Calculations on triclinic Br2 I2 Li2 Zn1 (No. 1) with HSE yield a formation enthalpy of -1.31 eV atom⁻¹.

Calculations on V12Mo2SiGe (Fm-3) with vdW-DF2 yield a N(E) within ~0.4 eV of E_F of 1.093 states/eV per atom.